{"compound": "ZrSn2S4Se2", "space_group": "P3m1", "system": "+3% uniaxial strain along [11-20], other dimensions held", "method": "HSE06+D3(BJ)", "remark": "without LO-TO splitting", "highest Γ-point phonon frequency [cm⁻¹]": 355}
{"compound": "BrF₄I₃Rb₄", "space_group": "No. 38", "method": "rSCAN", "remark": "doubtful: it includes the strain energy of another functional's geometry", "E_mix (ref. RbBrF and RbIF, both I4/mmm) [meV/atom]": -4.949}